DFT results

AlZr₂N (space group R3̄m)
functional: DFT-PBEsol
ΔH_f: -1.16 eV/atom

Ag₃Cu₂La (space group P6/mmm), in the unit cell of LaPt₂Ag₃
functional: r²SCAN+rVV10
D(E) averaged from about 0.2 eV below to about 0.2 eV above E_F: 0.496 states/eV per atom

In₆Sr₄O₁₂Te (space group I4̄3m)
functional: LC-ωPBE
V/N: 23.1 Å³ per atom

Ge₅Si₃ (space group R3m), +1.2% uniaxial strain parallel to [112̄0]
functional: PET-OMAD-S (machine-learned potential)
frequency of the lowest Γ-point optical mode (negative values denote imaginary frequencies): 53.80 cm⁻¹

Mn2B2Si (space group Cmmm), -2.4% biaxial strain in the (001) plane, other dimensions held
functional: PET-OMat-S (machine-learned potential)
total energy per atom referenced to zero strain: 21.47 meV per atom
mean biaxial stress (tension positive): -17.25 GPa

Al₃CuRu₂ (space group Pm), in the unit cell of Ag₂CuAl₃
functional: DFT-HSE06
computed band gap: 0.00 eV

NbTaRuC (space group P-6m2)
functional: DFT-PBEsol
frequency of the lowest Γ-point optical mode (negative values denote imaginary frequencies): 44.80 cm⁻¹
phonon-limited in-plane resistivity ρ_ab at 300 K: 33.06 uOhm cm
c-axis electron-phonon resistivity at 300 K: 81.69 uOhm cm
λ_e-ph: 0.870
electronic mean free path ℓ at 300 K: 2.620 nm

NbNa₃Se₄ (space group I4̄3m)
functional: PET-OMat-S (machine-learned potential)
C11: 30.53 GPa
C12: 10.89 GPa
C44: -8.84 GPa

TiTe₂S (space group P2₁/m)
functional: r²SCAN+D3(BJ)
ΔH_f: -0.79 eV/atom

HgCa₄O₅ (space group I4/m)
functional: DFT-r2SCAN
remark: doubtful
orientationally averaged effective hole mass (harmonic average): 1.632 m0

YZn2Al3 (space group P6/mmm)
functional: DFT-r2SCAN
theoretical density: 4.649 g/cm3
average nearest-neighbour interatomic distance: 2.695 Å
lattice parameter along the a axis: 5.478 Å
c-axis length: 4.131 Å
average Zn-site bond length (6 nearest neighbors): 2.601 Å

beta-Si₃N₄, shear strain of +1.12% between the [0001] and [112̄0] directions
functional: N12-SX
computed minimum direct band gap: 6.310 eV
total energy per atom referenced to zero strain: 0.452 meV per atom
shear stress σ_s: 1.250 GPa
experiment: unstrained Si3N4 (γ, spinel, Fd-3m): band gap = 5.05 eV (direct)